Computed values

1. Y2TaNbO8 (C2): LDA (remark: doubtful: it includes the strain energy of another functional's geometry) ΔH_mix relative to YNbO4 (C2/c) and YTaO4 (C2/c) -0.102 meV per atom